Simulation summary

formula, symmetry, case, functional, remark, result, expt.
rutile (O2Ti), -, +1.5% shear strain between [001] and [100], GFN1-xTB (tight binding), -, reciprocal of the direction-averaged inverse hole effective mass 0.855 m_e; strain energy Es 0.668 meV atom⁻¹; shear component of the stress tensor 1.531 GPa, "unstrained O2Ti (anatase, I41/amd): hole mass = 0.8 m_e (298 K)"
AgNbCl6, -, "sheet, on the lattice of NaNbCl6", DFT-PBEsol, -, reciprocal of the direction-averaged inverse hole effective mass 1.823 m_e, -
HfO8SiSn2, "Pm, monoclinic", -, DFT-r2SCAN, -, reciprocal of the direction-averaged inverse hole effective mass 1.783 m_e, -
elpasolite (AlF6K2Na), -, -0.75% biaxial strain in the (111) plane, PBE+D3, doubtful, reciprocal of the direction-averaged inverse hole effective mass 3.876 m_e, -
S2TlY, "R-3m, rhombohedral", -, GLLB-SC, -, reciprocal of the direction-averaged inverse hole effective mass 0.390 m_e, -
Al2BaHfO6, "R32, rhombohedral", at 12 GPa, DFT-PBEsol, -, reciprocal of the direction-averaged inverse hole effective mass 1.025 m_e, -
hexagonal delafossite CuO2Sc, -, "-3% biaxial strain in the (0001) plane, other dimensions held", GLLB-SC, doubtful, reciprocal of the direction-averaged inverse hole effective mass 5.338 m_e, -
CaO4Zn3, "Pm, monoclinic", -, DFT-PBE, -, reciprocal of the direction-averaged inverse hole effective mass 0.752 m_e, -
PtS4Sn, "Imma, orthorhombic", +3% shear strain between [100] and [010], DFT-PBEsol, -, reciprocal of the direction-averaged inverse hole effective mass 0.659 m_e; strain energy Es 1.252 meV atom⁻¹; shear component of the stress tensor 0.612 GPa, -
Ge3Si11, "R3m, rhombohedral", +1% uniaxial strain along [0001], DFT-PBEsol, doubtful: the gap is so narrow that the bands may be inverted, reciprocal of the direction-averaged inverse hole effective mass 0.183 m_e, -
Al2InP3, "P3m1, trigonal", -2.4% biaxial strain in the (0001) plane, DFT-PBEsol, -, reciprocal of the direction-averaged inverse hole effective mass 0.306 m_e; strain energy Es 13.71 meV atom⁻¹; average of the two in-plane principal stresses (tension taken as positive) -4.274 GPa, -
ScB2N3, Fmm2, -, GLLB-SC, -, reciprocal of the direction-averaged inverse hole effective mass 1.655 m_e, -
HfNF, F-43m, -, DFT-PBE, doubtful, reciprocal of the direction-averaged inverse hole effective mass 1.335 m_e, -
GaN3ScY, "I4mm, tetragonal", -, r2SCAN+rVV10, doubtful, reciprocal of the direction-averaged inverse hole effective mass 0.402 m_e, -
Ge2I3S2Sb, "Cmcm, orthorhombic", at 1 GPa, rev-vdW-DF2, doubtful, reciprocal of the direction-averaged inverse hole effective mass 1.394 m_e, -
BaHf2O6Sr, "P4/mmm, tetragonal", +2.25% shear strain between [001] and [110], DFT (LDA), doubtful, reciprocal of the direction-averaged inverse hole effective mass 1.192 m_e, -